Calculated properties

ordered PdGe0.5Si0.5 (P4mm), Ag_Pd (10-fold site), 1-in-16 replacement / r2SCAN+D3(BJ) / energy of substitution 1.96 eV
AuIn2 (P31m), Pd substituting for Au (site 1 of 2), 1 in 9 / r²SCAN / energy of substitution -0.62 eV
TiRuPtAl (P4mm), Nb_Ti, 1-in-8 replacement / HSE (remark: doubtful: it includes the strain energy of another functional's geometry) / energy of substitution 1.62 eV
Sr2CuO2Br (R-3m), I substituting for Br, 1 in 4 / r²SCAN / energy of substitution 0.86 eV
YB6 (Pm-3m), Cd_Y, 1-in-8 replacement / r²SCAN / energy of substitution 4.72 eV
Ga4AlPSb4 (R3m), Si substituting for Ga (site 3 of 4), 1 in 12 / DFT-LDA (remark: doubtful: it includes the strain energy of another functional's geometry) / energy of substitution 1.19 eV
HfRh4Zn2Al (P4/mmm), Ge substituting for Al, 1 in 4 / HSE / energy of substitution 0.76 eV
C54-TiSi2, Ir_Si, 1-in-24 replacement / PET-OMat-S (machine-learned potential) / energy of substitution 0.54 eV